Simulation summary

pair of neutral Ne and K atoms in vacuum, lowest electronic state found, positive if the K end is positive by scalar-relativistic r2SCAN => dipole moment with the atoms 1.5 Å apart -0.50 D, dipole moment with the atoms 1.6 Å apart -0.73 D, dipole moment with the atoms 1.8 Å apart -1.11 D, dipole moment with the atoms 2 Å apart -1.37 D, dipole moment with the atoms 2.2 Å apart -1.49 D, dipole moment with the atoms 2.4 Å apart -1.50 D
silicon (100) surface, initially bare with p(2×2) buckled dimers, with 5.1 × 10¹⁴ Cl atoms/cm² adsorbed, reaction 1/2 Cl2(g) → Cl(surface), 1.18 nm² cell by RPBE//r2SCAN+rVV10 (remark: r2SCAN+rVV10 missed its lab check on metals) => cumulative average reaction energy up to this coverage, starting from zero -2.37 eV, average ΔE of reaction over the coverage range from 3.4 per nm² to the present coverage -2.38 eV
polar orthorhombic (Pca21) HfO2 with uncompensated vacancies on 1.56% of the O sites, clamped to the polar phase's (111) plane at +2% biaxial strain, in its own lowest orientation, Hf32O63 cell by r2SCAN+rVV10 (remark: not checked against measurements) => energy relative to the polar orthorhombic Pca2_1 film 0.0 meV per formula unit
CH₃CH₂C_ads → CH₃CHC_ads + H_ads on silicon-terminated TaSi₂(10-12) by harmonic transition-state theory on optB88-vdW//rev-vdW-DF2 (remark: the same calculation in rev-vdW-DF2 missed its lab check on barriers) => log₁₀ of the forward rate constant kf (s⁻¹) at 200 °C 5.7, log₁₀ of the forward rate constant kf (s⁻¹) at 300 °C 7.0, log₁₀ of the forward rate constant kf (s⁻¹) at 400 °C 7.9, log₁₀(k_−1/s⁻¹), reverse step, per site with θ = 1 for each reacting adsorbate, T = 300 °C 7.3
the reaction SiHI3* → SiHI2* + I* on Co/Si-terminated CoSi(100) by rev-vdW-DF2 (remark: the barrier may be too low, as DFT didn't follow the whole path; it probably has a faster way to split) => Si–I distance in the transition state, breaking bond 3.50 angstrom, absolute value of the transition-state imaginary frequency, frozen slab 26 1/cm, transition-state net Bader charge of the adsorbate -0.45 e, ZPVE correction to the forward barrier height -0.01 eV
gas-phase dissociative ionization e⁻ + TiCl3(NHtBu) → TiCl2(NHtBu)⁺ (rearranged) + Cl + 2 e⁻ by PBE0-D3(BJ)//ωB97X-D3(BJ) (remark: not checked against measurements) => thermochemical threshold at 0 K 11.41 eV
MeSO3H adsorbed on TiN(111), with a full layer of O in the places of the next N, and H on one O in three, coverage 1.08 per nm², reacted: split into CH3SO3 (unbound) and H (on O), 1 O-H bond opened by rev-vdW-DF2 (remark: not checked against measurements; an idealized termination; other products may be lower) => reactive adsorption energy relative to the gas-phase molecule (negative = exothermic) -1.08 eV
ZnGaInO₄ in P2/m, vacancy–zinc defect pair (VO–ZnGa), with its cations ordered, in its lowest form at each charge by r²SCAN (remark: not checked against measurements) => V_rel (q = -1, EF = VBM) -4.4 Å^3, relaxation volume for q = -1, EF at the CBM -7.6 Å^3, dE_f/dε_∥ ((001) biaxial strain, tension positive, charge state -1, EF = E_VBM) 62 meV/%, ∂E_form/∂ε for [100] uniaxial loading with free lateral relaxation, tensile strain positive, charge -1, Fermi energy at the VBM 28 meV/%
Al single atom on pristine 1H-phase WS₂ monolayer, free-standing by RPBE on r2SCAN+rVV10 geometries (remark: not checked against measurements) => penetration barrier through the sheet from the landing site 4.59 eV
BHI⁻(g) → BI⁻(g) + H(g) by ωB97M-V//ωB97X-D3(BJ) (remark: not checked against measurements) => energy of dissociation at 0 K 3.53 eV
monoclinic HfO2 in P21/c, interstitial B, net spin 1 μB at charge +2 and 0 μB at charge +1, in a metastable form at charge +2 by HSE06 (remark: one charge is never the lowest (negative U)) => double donor level (2+/+) above Ev 3.00 eV, double donor level (2+/+) below Ec 2.72 eV
RhCl3 adsorbed on Si-terminated MnP-type RhSi(011) (axes b < a < c) precovered with 3.8 N(CH3)2 per nm², 1.58 nm² cell by RPBE//rev-vdW-DF2 (remark: the same calculation in rev-vdW-DF2 missed its lab check on clean surfaces; the layer rearranges into a higher form than its reference, and a lower one may exist; an adsorbed state may be short-lived; it may split as it lands) => E_ads (negative if bound) -2.33 eV, weakening of adsorption relative to the clean surface (positive if weaker) 1.05 eV
a regular O atom near the interface of amorphous HfO2 on amorphous InGaZnO4, 0.7 Å into the amorphous HfO2 from interface 2, total charge +1, reaction: O-H → H on another O, sought towards the channel's middle by HISS (remark: one path at one site in one model; the reactants have a lower arrangement; not checked against measurements) => forward activation energy 0.15 eV, ΔE = E_final − E_initial -0.59 eV
Ga–N bond-breaking reaction in the etching of GaN by aqueous HF₂⁻ with NH₄⁺, modeled by the Ga(OH)₂(H₂O)-NHGa(OH)₂(H₂O) cluster, 3 further explicit waters, etchant at 1 mol/L, its parts already together, a path on which the metal first binds the new group by PBE0-D3(BJ)/SMD//B3LYP-D4 (remark: this method missed its lab check; the metal has fewer neighbors than in many solids, so may react far more easily than its film; the metal may hold too few waters; ωB97M-V's barriers on metals are below measured ones; forms with a further bridge, which can be much lower, were left out) => free energy of activation ΔG_act (25 °C, max. rise from reactants or any prior minimum, even off-path) 53.4 kJ/mol, decadic logarithm of the Eyring–Polanyi rate per bond in s⁻¹ at 25 °C with the pre-formed etchant complex at 1 mol dm⁻³ 3.4
pristine (101) face of TiO₂ in the anatase structure, ordered monolayer of the phosphonic acid C11H25O3P (R-PO(OH)2 → RPO3H* + H*, R = undecyl, H* on a surface anion), 2.58 molecules per nm², 1 per cell by BEEF-vdW on rev-vdW-DF2 geometries (remark: this kind of calculation missed its lab check; such changes were mostly too negative) => change in work function after coating, taken as the vacuum-level step with band bending neglected -1.25 eV
gas-phase electron–RuF₃Cl collision process yielding the RuF₂Cl⁺ fragment ion, a neutral F atom and 2 free electrons by PBE0-D3(BJ)//ωB97X-D3(BJ) (remark: not checked against measurements; a ground state's spin is unsure) => thermochemical threshold at 0 K 13.33 eV
cuprite (Cu₂O), nitrogen interstitial (Nᵢ) by DD-RSH-CAM (remark: this charge state isn't settled) => shortest N–Cu separation, defect charge +1 1.88 angstrom, shortest N–Cu separation, defect charge 0 1.90 angstrom
initially bare Al(111), after adsorbing 29.0 O per nm², 0.83 nm² cell by r2SCAN+rVV10 (remark: a rebuilt layer, which a real surface needn't reach) => average net charge from Bader analysis per added O atom coordinated by 4 Al and located over 0.6 Å lower than at least one of them -1.76 e, avg. O-Al bond length (added O bonded to 4 Al, ≥1 of them over 0.6 Å above it) 1.912 angstrom
MoCl₅_ads → MoCl₄_ads + Cl_ads on silicon-terminated tetragonal MoSi₂(112) by r2SCAN+rVV10//rev-vdW-DF2 (remark: the same calculation in rev-vdW-DF2 missed its lab check; the top lies below the separated reactants or products) => Ea from the adsorbed reactant -0.04 eV, transition-state energy relative to the gas-phase reactant -3.79 eV
O vacancy in the near-interface region of a SiO₂/Si₃N₄ heterostructure, 5.2 Å into the amorphous SiO2 from interface 2, at a site bonded to 2 Si, Fermi level at the VBM of amorphous Si3N4, against O2 molecules by r²SCAN (remark: one site in one model; not converged with the cell's size; not checked against measurements) => E_f (q = +2) 5.73 eV
Cl/Cu(111) at a coverage of 4.6 atoms/nm², recoil ejection of Cl from the surface, kick along the outward normal to the Cl atom, which has 3 Cl-Cu bonds to the surface and is outermost, 0.66 nm² cell at 0 K, one trajectory after a recoil of 3.74 eV by r2SCAN molecular dynamics => increase in potential energy at t = 13.36 fs 0.67 eV, increase in potential energy at t = 25.07 fs 1.44 eV, increase in potential energy at t = 42.01 fs 2.20 eV, increase in potential energy at t = 63.47 fs 2.74 eV, increase in potential energy at t = 85.17 fs 3.01 eV
gas-phase reaction RuO4 + HOSiH2OSiH2OH → RuO3(OSiH2OSiH2OH)(OH), path: proton relay through the neighboring OH; second reactant: a molecular model of a pair of neighbouring silanols; surface modeled: silica by PBE0-D3(BJ)//ωB97X-D3(BJ) (remark: not checked against measurements; the direct proton transfer may be lower) => enthalpic barrier at 298 K from infinitely separated reactants along the singlet reaction path 113.1 kJ/mol
the reaction SiCl2I2* → SiCl2I* + I* on Si-terminated Mo3Si(110) by rev-vdW-DF2 (remark: the barrier may be too low, as DFT didn't follow the whole path; the saddle is mainly another motion than the bond's breaking) => Si–I distance in the transition state, breaking bond 3.62 angstrom, absolute value of the transition-state imaginary frequency, frozen slab 21 1/cm, transition-state net Bader charge of the adsorbate -0.70 e, ZPVE correction to the forward barrier height 0.00 eV
wurtzite Al0.67Sc0.33N with La on 8.33% of the cation sites, (0001) film at 0% biaxial strain, one quasi-random Al28Sc16La4N48 cell, uniform polarization reversal through the layered hexagonal structure by r2SCAN+rVV10 => mean anion displacement between the two polarization states, relative to the cations 1.065 angstrom, mean effective charge of an anion over its switching displacement -2.99 e
hydroxylated low-cristobalite SiO₂(101) with 4.9 non-geminal silanols per nm², etch step (*O)3Si(OH) + HF(g) + H2O(g) → (*O)2SiF(OH) + *OH + H2O(g) (HF breaking the Si-O back bond, with H2O as the proton's relay), 1.63 nm² cell by r2SCAN+rVV10 => transition-state Bader charge of the reacting Si atom 3.36 e, transition-state Bader charge of the reacting F atom -0.86 e
pristine rhodium (111) substrate, surface Rh atom (bonded to 9 Rh, and to N and Si of the adsorbate; 0.1 Å above the adsorbate-free surface's top heavy atom) beside reacted SiMe3(NHSiMe3) (split into C4H13NSi2 (on Rh) and 2 × CH3 (on Rh)), coverage 1.01 per nm² by r2SCAN ΔSCF on r2SCAN+rVV10 geometries (remark: its lab check passed, but had no case like this; other products may be lower) => Rh 3d5/2 core-electron binding energy (CEBE) from EF on a scale anchored to one measured line 307.12 eV, ΔEB(Rh 3d5/2) relative to the substrate line -0.10 eV, initial-state component of the Rh 3d5/2 binding energy shift with respect to the substrate line -0.23 eV, Rh 3d5/2 XPS shift due to final-state effects, measured from the substrate's own peak 0.13 eV
gas-phase reaction B(vinyl)Cl2 → BHCl2 + C2H2 by PBE0-D3(BJ) => size of the imaginary frequency along the reaction coordinate at the transition state 398 1/cm, d(C-H) of the breaking bond in the transition state 1.833 angstrom, d(B-C) of the breaking bond in the transition state 1.717 angstrom, B-H distance of the forming bond at the TS 1.224 angstrom
tetragonal LaC2 in I4/mmm, r2SCAN structure by PBEsol + Boltzmann transport with a constant mean free path (remark: not checked against measurements) => transverse ordinary magnetoresistance Δρ/ρ0 (three-axis mean, B × mean free path = 100 T·nm) 0.88 %, transverse ordinary magnetoresistance Δρ/ρ0 (three-axis mean, B × mean free path = 1000 T·nm) 15 %, longitudinal Lorentz-force magnetoresistance Δρ/ρ0 (three-axis mean, B × mean free path = 100 T nm) 0.15 %, longitudinal Lorentz-force magnetoresistance Δρ/ρ0 (three-axis mean, B × mean free path = 1000 T nm) 3.1 %
saddle point of the gas-phase IrF₆ + HN(CH₃)₂ → Ir(N(CH₃)₂)F₅ + HF protolysis step, doublet path by ωB97X-D3(BJ) (remark: spin-contaminated) => absolute value of the imaginary frequency 250 1/cm, total Hirshfeld charge of the reactant 1 fragment -0.43 e, spin density summed over the first reactant's atoms 1.88
fragmentation of gas-phase Ru(CO)₃⁺ to CO⁺ and neutral Ru(CO)₂ by ωB97M-V//ωB97X-D3(BJ) (remark: not checked against measurements; unsure, as CCSD(T) disagrees) => energy of dissociation at 0 K 8.59 eV
lutetium-doped ZrO₂, monoclinic P21/c polymorph, 6.25% cation-site substitution, 1.56% of O sites vacant as compensation, clamped to the polar phase's (001) plane at -2% biaxial strain, in its own lowest orientation, one quasi-random Zr30Lu2O63 cell by r2SCAN+rVV10 => Z*(Lu), mean 3.84 e, Z*(Zr), mean 5.28 e, Z*(O), mean -2.64 e
amorphous ternary oxide containing indium and gallium in a mole ratio of 1 to 1, O atom (bonded to 2 In and 1 Ga; 2.43 Å from the defect) at an O vacancy holding one H (charge +1; as H on metal; the missing O was bonded to 2 In and 1 Ga; nearest metals Ga at 1.7 Å, In at 2.1 Å, In at 2.8 Å, Ga at 3.1 Å and Ga at 3.2 Å) by r²SCAN (remark: not checked against measurements; a learned potential made the glass; without the cell's charged background, about 0.2 eV higher per unit of positive charge; with the core hole its sign may differ) => initial-state contribution to the O 1s binding energy shift from the average over O atoms in the defect-free film 0.13 eV, initial-state O 1s core-level binding energy shift relative to the same atom in the defect-free structure 0.31 eV